Simulation summary

Task: estimate the RPBE ΔSCF on r2SCAN+rVV10 geometries result for an N atom (in C11H24HfN3, which has no bond to the surface; bonded to 2 C and Hf; one of 2 alike) of reacted HfCp(NMe2)3 (turned into C11H24HfN3 (with H from the slab, with no bond to the surface)) on Ru(0001)-(1×1)-H with H in all fcc hollows (adsorbate coverage of 0.99 per nm²) (remark: not checked against measurements; other products may be lower; the hole is probably overscreened in this small cell; a charge-transfer final state, so the main line may lie higher).
Answer: core-level N 1s binding-energy shift (relative to N bonded to 2 C and Hf in gaseous HfCp(NMe2)3, after adding the adsorbate-free surface's work function) 1.11 eV

Task: estimate the r2SCAN ΔSCF on r2SCAN+rVV10 geometries result for an N atom (in C8H18MoN2; bonded to C and Mo; one of 2 alike) of the adsorbed product of the step O-H* + O-Mo(NtBu)2(NMe2)* → (O)2Mo(NtBu)2* + HNMe2 (earlier: Mo(NtBu)2(NMe2)2 binds at O-H and loses NMe2 as HNMe2) on amorphous SiO₂ with a surface OH density of 4.1 nm⁻² (adsorbate coverage of 0.69 per nm²) (remark: not checked against measurements; one small patch, and a learned potential made the glass; the surface is metastable, as it has a lower form; the product may have lower forms).
Answer: core-level N 1s binding-energy shift (relative to N bonded to C and Mo in gaseous Mo(NtBu)2(NMe2)2) 1.11 eV, initial-state part of the N 1s shift (relative to N bonded to C and Mo in gaseous Mo(NtBu)2(NMe2)2) 1.53 eV and final-state (screening) part of the N 1s shift (relative to N bonded to C and Mo in gaseous Mo(NtBu)2(NMe2)2) -0.42 eV

Q: What does r2SCAN ΔSCF give for Mg on Si's site next to interstitial H in β-Si3N4 (P63/m) (charge -1, atom: N with 1 H at 1.05 Å, 2 Si at 1.74 Å and 1 Mg at 2.03 Å, 1.0 Å from the defect) (remark: such values missed their lab check)?
A: The core-level N 1s binding-energy shift (relative to the same site in the perfect crystal) is 0.14 eV, the core-level N 1s binding-energy shift (relative to the mean over N's sites in the perfect crystal) is -0.17 eV, the initial-state part of the N 1s shift (relative to the same site in the perfect crystal) is -0.12 eV and the final-state (screening) part of the N 1s shift (relative to the same site in the perfect crystal) is 0.26 eV.

Task: estimate the RPBE ΔSCF on r2SCAN+rVV10 geometries result for an N atom (bonded to 2 C and Zr) of intact adsorbed Zr(NMe2)4 on clean Mo(110) (adsorbate coverage of 0.89 per nm²) (remark: not checked against measurements; the hole is probably overscreened in this small cell; a charge-transfer final state, so the main line may lie higher).
Answer: core-level N 1s binding-energy shift (relative to N bonded to 2 C and Zr in gaseous Zr(NMe2)4, after adding the adsorbate-free surface's work function) -0.16 eV

Q: What does HSE06 ΔSCF on r2SCAN geometries give for interstitial H in wurtzite AlN (P63mc) (charge -1, atom: N with 4 Al at 1.84 to 1.91 Å, 2.3 Å from the defect) (remark: such values missed their lab check)?
A: The core-level N 1s binding-energy shift (relative to the perfect crystal) is -0.93 eV.

Task: estimate the HSE06 ΔSCF result for an N atom (bonded to 3 Si at 1.70 to 1.82 Å; 5.8 Å into the amorphous Si3N4 from the interface) in a stack of SiO₂/Si₃N₄ interface (remark: atoms' shifts narrowly missed their lab check; one small model of the interface).
Answer: core-level N 1s binding-energy shift (relative to the mean line inside the amorphous Si3N4) 0.35 eV

Task: estimate the PBEsol ΔSCF on r2SCAN+rVV10 geometries result for an N atom (in C8H20HfN2; bonded to 2 C and Hf, and to Hf of the surface) of the adsorbed product of the step O-H* + O-Hf(NEt2)3* → (O)2Hf(NEt2)2* + HNEt2 (earlier: Hf(NEt2)4 binds at O-H and loses NEt2 as HNEt2) on hydroxylated monoclinic HfO2(-111), with 2.3 terminal OH and 2.3 bridging OH per nm² (coverage 0.76 per nm²) (remark: not checked against measurements; the product may have lower forms).
Answer: core-level N 1s binding-energy shift (relative to N bonded to 2 C and Hf in gaseous Hf(NEt2)4) 0.21 eV

Q: What does PBEsol ΔSCF on r2SCAN+rVV10 geometries give for an N atom (bonded to 2 H and C, and to Si of the surface) of intact adsorbed tBuNH2 on bare Si(100) p(2×2) surface with tilted dimers (adsorbate coverage of 0.85 per nm²) (remark: not checked against measurements)?
A: The core-level N 1s binding-energy shift (relative to N bonded to 2 H and C in gaseous tBuNH2) is 1.30 eV.